| Crystal | Symmetry | Case | Method | Remark | Result |
|---|---|---|---|---|---|
| N-adsorbed Mo(110) (θ = 7.2 N/nm², initially adsorbate-free surface) | - | reaction N(g) → N(surface), 0.84 nm² slab cell | r²SCAN+rVV10 | this method missed its lab check | average reaction energy from zero to this coverage -6.71 eV |
| monoclinic hafnium oxide | P21/c | titanium-nitrogen pair (Ti_Hf–N_i), ground-state structure at each charge state q | r²SCAN | not checked against measurements | relaxation volume for q = +2, E_F at the VBM -1.3 Å³; V_rel (q = +2, E_F = CBM) 0.4 Å³ |
| MoO2Cl2 adsorbed on Si(111), with one CH3 on each top Si atom | - | coverage 0.87 per nm², intact | r²SCAN+rVV10 | the gap nearly closes, so it's sensitive to the cell and method | total Bader charge summed over the adsorbate atoms, net of nuclear charge -0.08 e; change in vacuum level on adsorption 0.51 eV |
| amorphous SiO2 with 4.1 OH per nm² | - | reaction O-[C5H13O2Si]* + Hf(NMe2)4 → O-Hf(NMe2)3* + [C5H13O2Si]NMe2 (Hf(NMe2)4 = tetrakis(dimethylamido)hafnium) at a full inhibitor layer of trimethoxy(propyl)silane (bound by Si(nPr)(OMe)3 + H* → SiC5H13O2* + CH4O; 2.8 per nm²), less one molecule per cell,, 1.45 nm² cell | ωB97M-V//r²SCAN+rVV10 | not checked against measurements; an unconfirmed saddle; one patch of a glass that a learned potential made; the slab has a lower form | apparent activation energy relative to the separated reactants 0.87 eV; surface reaction barrier starting from the adsorbed state 1.85 eV |
| amorphous In-Ga oxide (In:Ga = 1:1) | - | O atom (neighbours Ga at 1.84 Å (which has 4 O), Ga at 1.87 Å (4 O), In at 2.16 Å (5 O); 2.34 Å from the defect) at interstitial H (charge 0; as H on metal; nearest metals Ga at 1.9 Å, Ga at 2.5 Å, In at 2.7 Å, Ga at 2.7 Å and In at 2.7 Å) | HSE06 on r²SCAN geometries | a learned potential made the glass; this form is never the stable one in HSE06 | ¹⁷O Fermi contact term -30.4 MHz; smallest-magnitude principal component of the oxygen-17 hyperfine interaction -19.4 MHz; principal ¹⁷O hyperfine coupling constant of intermediate magnitude -19.4 MHz; largest-magnitude principal component of the oxygen-17 hyperfine interaction -52.5 MHz |
| gaseous Co(NO)⁺ | - | doublet, cation of: nitrosylcobalt | ωB97X-D3(BJ) | - | internuclear separation R(Co–N) 1.756 Å |
| CH3Cl(ads) → CH3(ads) + Cl(ads) on Si-terminated TaSi2(10-12) | - | - | harmonic transition-state theory on optB88-vdW//rev-vdW-DF2 | the same calculation in rev-vdW-DF2 missed its lab check on barriers; a structure isn't fully relaxed | base-10 logarithm of the forward reaction rate constant in s⁻¹ at 200 °C 7.2; base-10 logarithm of the forward reaction rate constant in s⁻¹ at 300 °C 8.3; base-10 logarithm of the forward reaction rate constant in s⁻¹ at 400 °C 9.1; base-10 logarithm of the per-site reverse rate constant in s⁻¹ at 300 °C and unit coverages -6.6; reactive sticking coefficient at 300 °C (log10) -4.3 |
| GaN(0001) with three NH2 and one NH3 per four surface Ga atoms (one adsorbate on each) | - | band of the N-H stretch of hydrogen-bonded NH3 bonded to Ga (the 2nd highest in wavenumber of 3 such; 3 modes per cell), 1.0 nm² per periodic cell | GGA-PBEsol | the slab has an unscreened polarization field | intensity-weighted average harmonic wavenumber 2956 1/cm |
| dissociation of Al(acac)Cl2* into Al(acac)Cl* and Cl* on Al/Rh-terminated RhAl(110) | - | acac: acetylacetonate | rev-vdW-DF2 | - | r(Al···Cl) of the scissile bond in the transition structure 2.31 Å; transition-state imaginary-mode wavenumber with immobile slab atoms, sign dropped 56 1/cm; Bader charge on the adsorbate in the transition state (net) -1.16 e; zero-point energy contribution to the forward activation barrier -0.02 eV |
| amorphous oxide with a metal composition of In:Ga:Zn = 1:3:2 | - | O atom (bonded to 3 Ga; 3.62 Å from the defect) at interstitial H (charge +1; as a hydroxyl; nearest metals Ga at 2.3 Å, Zn at 2.4 Å, Zn at 2.7 Å, Zn at 2.7 Å and Ga at 3.2 Å) | HSE06 on r²SCAN geometries | such values missed their lab check; a learned potential made the glass; the sign means little, as η is near 1 | C_Q (e²qQ/h) of ¹⁷O -3.57 MHz |
| OsAl | Pm-3m | - | RPBE + defect scattering theory | not checked against measurements; spin-orbit coupling would change it; it's magnetic in only some functionals | Δρ_0 per at.% excess Os, Os_Al antisite-compensated, dilute limit 6.33 μΩ-cm |
| otherwise H-covered Si(001)-2×1, with one Ga atom just under the site | - | reaction Cl* + H* → HCl(g) (recombinative desorption) at the two atoms of one dimer (Si-Cl and Si-H), 2.36 nm² cell | r²SCAN+rVV10 | this method missed its lab check on barriers | forward activation energy 2.23 eV; E_a,rev (from adsorbed products) 0.09 eV; overall reaction barrier, maximum energy rise from any state to a subsequent state, including product desorption 2.33 eV |
| gaseous N2 | - | name: nitrogen | binary-encounter-Bethe (BEB) theory on Hartree-Fock orbitals with an ωB97M-V threshold | not checked against measurements; its ionization threshold is unsure | electron-impact ionisation rate coefficient for Maxwellian electrons at kT = 2 eV 5.5e-18 m³/s; electron-impact ionisation rate coefficient for Maxwellian electrons at kT = 3 eV 1.1e-16 m³/s; electron-impact ionisation rate coefficient for Maxwellian electrons at kT = 5 eV 1.4e-15 m³/s; electron-impact ionisation rate coefficient for Maxwellian electrons at kT = 10 eV 1.2e-14 m³/s |
| elementary step Sc(cyclo[C(CH2)CHCHCHCH])* → Sc* + cyclo[C(CH2)CHCHCHCH]* over Al3Sc(111) with mixed Al/Sc termination | - | - | harmonic transition-state theory on optB88-vdW//rev-vdW-DF2 | the same calculation in rev-vdW-DF2 missed its lab check on barriers; a much lower path may exist; DFT didn't follow the whole path | base-10 logarithm of the forward reaction rate constant in s⁻¹ at 200 °C -7.6; base-10 logarithm of the forward reaction rate constant in s⁻¹ at 300 °C -4.0; base-10 logarithm of the forward reaction rate constant in s⁻¹ at 400 °C -1.4; base-10 logarithm of the per-site reverse rate constant in s⁻¹ at 300 °C and unit coverages 6.4 |
| the reaction SiH2I2* → SiHI2* + H* on Si-terminated hexagonal MoSi2(10-11) | - | - | harmonic transition-state theory on rev-vdW-DF2 | this method missed its lab check on barriers; the surface itself rearranges; an adsorbate has partly split; the saddle is mainly another motion than the bond's breaking; further bonds break past the saddle | base-10 logarithm of the per-site reverse rate constant in s⁻¹ at 300 °C and unit coverages 0.6 |
| the reaction Rh(cod)* + O* → Rh(cyclo[CCH2CH2CHCHCH2CH2CH])* + OH* on Rh(211) | - | cod: 1,5-cyclooctadiene | rev-vdW-DF2 | this method missed its lab check | activation barrier from reactants adsorbed at infinite separation 1.23 eV |
| single Ti atom on suspended single-layer GaS with one V_S in the top face | - | - | rev-vdW-DF2 on r²SCAN+rVV10 geometries | the same calculation in r2SCAN+rVV10 missed its lab check; a lower state that displaces an atom of the sheet isn't counted | binding energy at the most stable site, relative to the free atom (positive = bound) 4.64 eV; energy of the lowest-energy site referenced to the adatom on the pristine sheet -3.22 eV |
| SiHMe3 adsorbed on a free monolayer of WSe2 | - | adsorbed without dissociation, 0.66/nm² | RPBE-D3//r²SCAN+rVV10 | not checked against measurements | E_ads (negative for stable adsorption) -0.44 eV |
| adsorbed OBO on Ir(211) | - | - | rev-vdW-DF2 | - | shortest adsorbate-to-substrate O–Ir bond distance 2.09 Å; shortest adsorbate-to-substrate B–Ir bond distance 2.39 Å; length of the O–B bond in the adsorbed state 1.30 Å |
| heavily lanthanum-doped In2O3 (Ia-3) with 6.25% indium-site substitution (1.9×10²¹ cm⁻³) | - | charge-neutral periodic doping, site bonded to 6 oxygen atoms, cell fixed to the undoped r2SCAN lattice, dopant site symmetry 2, no spin-orbit interaction | TASK on r²SCAN geometries | not checked against measurements; another form is close in energy, and other methods may prefer it | shift of the valence band maximum on doping, referenced to the host atomic cores -0.054 eV; Bloch spectral weight of the VB edge 94 %; La character at the top of the valence band 2.1 %; host-core-aligned shift of the conduction band minimum (CBM) with doping 0.240 eV; CBM spectral weight 90 %; La-projected weight of the conduction-band edge 0.7 % |
| an isolated pair of neutral P and Ti atoms | - | lowest electronic state found, classical scattering by the repulsive part of the potential, by centre-of-mass energy | scalar-relativistic MP2 | not checked against measurements; less sure, as one determinant describes the pair poorly | elastic momentum-transfer cross section Q_m at 100 eV 3.15 Å²; elastic momentum-transfer cross section Q_m at 300 eV 1.88 Å²; elastic momentum-transfer cross section Q_m at 1000 eV 0.849 Å²; elastic momentum-transfer cross section Q_m at 3000 eV 0.375 Å² |
| gaseous NiI(NH2)⁺ | - | doublet, rearranged, cation of: amidoiodonickel | r²SCAN-D4//ωB97X-D3(BJ) | a ground state's spin is unsure | E_elec(S = 3/2) − E_elec(S = 1/2) -0.55 eV |
| amorphous Si3N4 film surface with NH2 and NH site densities of 4.3 and 4.3 nm⁻², respectively | - | reaction N-H* + MoO2Cl2 → N-MoO2Cl* + HCl at a full inhibitor layer of 2,2,6,6-tetramethyl-3,5-heptanedione (enol) (bound by Hthd + NH2* → C11H19O2* + NH3; 1.7 per nm²), less one molecule per cell,, surface cell area 1.16 nm², p = 10 Pa | transition-state theory on rev-vdW-DF2//r²SCAN+rVV10 | not checked against measurements; its edge-sharing tetrahedra may be unusually reactive; one patch of a glass that a learned potential made; the reference layer relaxed to a lower form; the slab has a lower form; with estimated vibrations | lg(r_net / s⁻¹) per site, competing pathways excluded, T = 250 °C -0.6; lg(r_net / s⁻¹) per site, competing pathways excluded, T = 400 °C -0.6; lg(r_net / s⁻¹) per site, competing pathways excluded, T = 550 °C -0.5 |
| Au_3 cluster on the clean Ta-terminated θ-TaN(0001) surface | - | lowest-energy structure found, unreacted with the surface | GGA-PBEsol | the same calculation in r2SCAN+rVV10 missed its lab check | energy gain per atom on clustering of isolated adatoms (positive if clustering is favorable) 0.00 eV; dissociation energy for loss of one atom as an isolated adatom 0.02 eV; energy per metal atom referenced to the bulk phase of the metal -0.87 eV; cohesive energy per atom of the adsorbed cluster, including its bonding to the surface, vs. free atoms (positive = bound) 4.60 eV |
| clean Cu(111) | - | reaction HfCp(NMe2)3 → C11H22HfN3* + H* (by C-H scission; HfCp(NMe2)3 = (cyclopentadienyl)tris(dimethylamido)hafnium) at a full inhibitor layer of ethanethiol (bound by EtSH → C2H5S* + ½ H2; 6.1 per nm²), less one molecule per cell,, in-plane cell area 1.48 nm² | optB88-vdW//r²SCAN+rVV10 | not checked against measurements; the inhibitors move aside, over an unknown barrier | apparent activation energy relative to the separated reactants 0.76 eV; surface reaction barrier starting from the adsorbed state 1.75 eV; ΔE‡ shift of the TS level by the inhibitor (inhibited − uninhibited, best site on each) 1.30 eV |
| Sc-doped m-HfO2 (P21/c), 6.25 cat% Sc, with 1.56% compensating O vacancies | - | film constrained in plane to the (111) net of the polar phase, biaxially strained by +1%, own lowest-energy orientation, alloy modeled by one Hf30Sc2O63 SQS | r²SCAN+rVV10 | - | V/N_cation 32.73 Å³; σ_∥ (mean in-plane stress, tensile positive) -6.0 GPa |
| amorphous oxide with a metal composition of In:Ga:Zn = 1:3:6 | - | Zn atom (bonded to 4 O; 2.38 Å from the defect) at interstitial H (charge +1; as a hydroxyl; nearest metals Ga at 2.4 Å, Zn at 2.4 Å, Ga at 2.6 Å, In at 2.9 Å and Ga at 3.1 Å) | r²SCAN | not checked against measurements; a learned potential made the glass; without the cell's charged background, about 0.2 eV higher per unit of positive charge; with the core hole its sign may differ | initial-state ΔBE(Zn 1s) vs. the Zn mean in the defect-free film 0.43 eV; Zn 1s binding energy shift in the initial-state approximation, relative to the same atom without the defect 0.34 eV |
| an isolated pair of neutral Cl and Tc atoms | - | lowest electronic state found, positive if the Tc end is positive | scalar-relativistic r²SCAN | - | dipole moment μ at an interatomic distance of 0.25 Å -0.97 D; dipole moment μ at an interatomic distance of 0.3 Å -1.23 D; dipole moment μ at an interatomic distance of 0.35 Å -1.91 D; dipole moment μ at an interatomic distance of 0.4 Å -1.59 D; dipole moment μ at an interatomic distance of 0.45 Å -1.51 D; dipole moment μ at an interatomic distance of 0.5 Å -1.66 D |
| (100)-oriented TiO2/HfO2 superlattice in the rutile structure | - | 5/1 cation-layer period, stress-free, P2/m symmetry, axes of the parent rutile cell | DFT-LDA | not checked against measurements; the rutile cell can't hold a distortion that may lower it | a 4.591 Å; cell length b 4.584 Å; length of lattice vector c 2.973 Å; volume per f.u. 31.28 Å³ |
| Ti-segregated Cu(111)/Ru(0001) coincidence interface | - | area per solute 0.72 nm², surface cell ratio 13:12, relative rotation 16.1°, residual Ru strain -2.7% / -2.7% | RPBE | not checked against measurements; an idealized interface, with no sites tried inside the Ru | E_seg at the most favorable segregation site, relative to a substitutional site in bulk Cu (negative if bound) -0.95 eV |
| gas-phase reaction Al(CH3)2F → Al(CH2)F + CH4 | - | - | rev-vdW-DF2//PBE0-D3(BJ) | not checked against measurements | heat of reaction, ΔH, at 298 K 273.7 kJ mol⁻¹ |
| amorphous InGaZnO4 of low density (5.24 g/cm³) | - | O atom (neighbours Ga at 1.87 Å (which has 4 O), Zn at 1.90 Å (4 O), Zn at 1.91 Å (4 O)), defect-free, quenched sample 4 | HSE06 ΔSCF on r²SCAN geometries | not checked against measurements; a learned potential made the glass | ΔE_B(O 1s) with respect to the pristine-film O average 0.08 eV |